Simulation summary

SnSSe in P-3m1 | PBE+D3(BJ) (remark: doubtful) | static dielectric constant ε$_{0}$: 18